First-principles data

Compound  Symmetry  Case  Functional  Remark  Top optical phonon [cm⁻¹]
monoclinic ordered AlP0.5Sb0.5  C2/m, no. 12  at the lattice parameters of Ga2PSb  r²SCAN  without LO-TO splitting  306
fluorite-type PtSn2  Fm-3m  -  r²SCAN  without LO-TO splitting  142
tetragonal ordered Ba0.5Ca0.5Si2  I-4m2, no. 119  -  PET-OMat-S (machine-learned potential)  without LO-TO splitting  467
rhombohedral Sr2AsBr  R-3m, no. 166  +1.2% (0001) biaxial strain  PBEsol  without LO-TO splitting  152